formula  symmetry  case  method  remark  result
ZrRuAu2  P4/mmm  neutral Vac_Zr defect, 32-atom cell  PBEsol  doubtful  density of states within about 0.4 eV of the Fermi energy 0.606 states/eV per atom
Ir2Cu2S5O  P1  -  SevenNet-l3i5 (machine-learned potential)  doubtful: the cell and its end members may not have kept one structure  E_mix (ref. IrCuO3 and IrCuS3, both C2/m) 84.61 meV atom⁻¹
Ti2TaNbC4  R-3m  -  PBEsol+DMFT  -  largest long-lived d-shell local moment in the paramagnetic state 0.080 Bohr magnetons; largest instantaneous d-shell moment m_inst 1.646 Bohr magnetons
Nb6Si5  C2/c  neutral Vac_Si defect (next to 8 Nb and 2 Si), 44-atom cell, Si-rich  r2SCAN  -  defect formation enthalpy ΔHf 2.8 eV